First-principles data

gas-phase ion-pair formation e⁻ + Zn(OEt)2 → Zn(OEt)⁻ + OEt⁺ (rearranged) + e⁻ / B2GP-PLYP-D3(BJ)//ωB97X-D3(BJ) (remark: not checked against measurements) / thermochemical threshold energy at 0 K: 8.21 eV
a-InGaZnO (In:Ga:Zn = 2:1:1), O atom (bonded to 2 In and 1 Ga; to 3 In and 1 Ga without the defect; 2.22 Å from the defect) at an O vacancy (charge +2; the missing O was bonded to 2 In and 1 Ga; nearest metals In at 2.2 Å, Ga at 2.7 Å, Zn at 2.7 Å, In at 2.7 Å and Zn at 3.0 Å) / DFT (r2SCAN) (remark: such values missed their lab check; a learned potential made the glass) / quadrupole coupling C_Q of ¹⁷O: -4.11 MHz / field-gradient asymmetry η: 0.65
aqueous half-reaction [Mn(OH)4(H2O)2]⁻ + H⁺ + e⁻ ⇌ [Mn(OH)3(H2O)]⁻ + 2 H2O / PBE0-D3(BJ)/SMD//B3LYP-D4 with no outer waters (remark: the same calculation in ωB97M-V/SMD missed its lab check; the method's mean absolute error on like measurements is 0.38 V; a structure keeps a stray imaginary mode) / standard reduction potential vs SHE: 0.46 V
cubic beryllium selenide BeSe in F-43m, extrinsic-type stacking fault on the (111) plane / DFT (r2SCAN) / expansion normal to the fault: 0.034 Å / step in an electron's potential energy across the fault (going towards the cation face): -0.011 eV
CF3⁺ + VCl3 + 2e⁻ fragmentation channel of gas-phase V(CF3)Cl3 under electron impact / ωB97M-V//ωB97X-D3(BJ) (remark: not checked against measurements) / thermochemical threshold energy at 0 K: 10.42 eV
formation of NH3 and ZrF(OH)3 from HF and Zr(OH)3(NH2) in aqueous solution, undissociated molecules at 1 mol/L in pure water, no explicit solvent / ωB97M-V/SMD//B3LYP-D4 (remark: checked against only a few measurements; the continuum hydrates HF too weakly) / Gibbs energy of reaction at 25 °C: -121.6 kJ/mol / electronic energy of reaction: -105.6 kJ/mol
Yb-doped orthorhombic Pbcn HfO2 with 6.25% of cation sites doped and charge-compensating O vacancies on 1.56% of O sites, stress-free, one quasi-random Hf30Yb2O63 cell / r2SCAN+rVV10 / effective coordination number of Yb: 5.4 / mean bond length of Yb: 2.200 Å / effective coordination number of Hf: 5.8 / mean bond length of Hf: 2.080 Å / effective coordination number of O: 2.9 / mean bond length of O: 2.085 Å
δ-Ni5Ga3, (100) top surface, current in that plane and perpendicular to [001], single crystal with fully diffuse surfaces, with the a axis shorter than b / r2SCAN + a Boltzmann size-effect model (remark: not checked against measurements; its bulk resistivity comes from a calculation that missed its lab check) / square-wire resistivity at 295 K (5 nm wide): 54.9 μΩ cm / square-wire resistivity at 295 K (10 nm wide): 35.4 μΩ cm / square-wire resistivity at 295 K (20 nm wide): 25.6 μΩ cm
As in place of N at the 180° domain wall on (10-10) in wurtzite GaN, the zigzag inversion boundary IDB*, charge 0, one defect per 99 Å² of wall / PBEsol on r2SCAN+rVV10 geometries (remark: not checked against measurements) / binding energy to the wall (positive if they attract): 0.022 eV / size of its energy difference between the two domains: 0.000 eV
the reaction CCHCHCC* → CHCHCC* + C* on Al/Co-terminated CoAl(110) / rev-vdW-DF2 (remark: this method missed its lab check) / activation barrier from the adsorbed reactant: 1.64 eV
O-site N in amorphous Ga-Zn mixed oxide ([Ga]:[Zn] = 2:1), at an O site originally bonded to Ga at 1.89 Å, Ga at 1.93 Å, Ga at 1.96 Å / hybrid DFT (HSE06) (remark: a learned potential made the glass; not checked against measurements, and a related check on crystals missed; the RPA puts such levels lower in energy; one site in one model; includes a lasting rearrangement of the glass) / transition level below conduction band (+1/-1): 1.48 eV
gas-phase ion-pair formation e⁻ + PH2(OiPr) → PH(OiPr)⁺ + H⁻ + e⁻ / PBE0-D3(BJ)//ωB97X-D3(BJ) (remark: not checked against measurements) / thermochemical threshold energy at 0 K: 10.22 eV
wurtzite-structure ZnO containing 8.33 at.% sodium and 8.33 at.% aluminum relative to total cations, stress-free, one quasi-random Zn40Na4Al4O48 cell / r2SCAN+rVV10 (remark: not checked against measurements) / static permittivity perpendicular to c (at fixed strain): 8.64 / static permittivity along c (at fixed strain): 9.49
amorphous Ga2O3, Ga atom (neighbours O at 1.86, 1.87, 1.92, 1.92 and 2.23 Å; nearest metal Ga at 2.99 Å; 4.56 Å from the defect) at an O vacancy (charge +1; the missing O was bonded to 3 Ga; nearest metals Ga at 1.9 Å, Ga at 2.2 Å, Ga at 2.3 Å, Ga at 3.3 Å and Ga at 3.4 Å) / HSE06 on r2SCAN geometries (remark: not checked against measurements; a learned potential made the glass; this method's Ga and In couplings were 30 to 70% too small in two measured radicals; the isotropic part lacks core polarization; this form is never the stable one in HSE06) / isotropic ⁶⁹Ga hyperfine coupling: 20.6 MHz / principal ⁶⁹Ga hyperfine value (smallest in size): 19.7 MHz / principal ⁶⁹Ga hyperfine value (middle in size): 20.3 MHz / principal ⁶⁹Ga hyperfine value (largest in size): 21.8 MHz
fluorinated rutile SnO2(110), with 4.7 terminal F and 4.7 bridging F per nm², band of the Sn-F stretch of F bonded to Sn (6 modes per cell), 1.3 nm² cell / DFT (PBEsol) (remark: such values missed their lab check in r2SCAN+rVV10) / harmonic wavenumber (intensity-weighted mean): 633 cm-1
gas-phase dissociation InMe(NH3)⁺ → InMe⁺ + NH3 / ωB97M-V//ωB97X-D3(BJ) (remark: not checked against measurements) / dissociation energy at 0 K: 1.14 eV